## BaCdSnO4 (Pmc2_1, No. 26)
AM05 results
CBM effective mass: 0.30 m0

## K3Rh3Te5Se (Cm, No. 8)
r2SCAN results
remark: doubtful
CBM effective mass: 0.27 m0

## HPbSeCl (C2/m)
LDA results
CBM effective mass: 0.70 m0

## Na4BaP2 (R-3m, No. 166)
r2SCAN+SOC results
CBM effective mass: 0.18 m0